Computed values

Task: estimate the GGA-PBE result for cubic Laves phase LuCo2 in #227.
Answer: spin polarization P close to the Fermi level -62.51 % and maximum site-projected spin moment 1.177 Bohr magnetons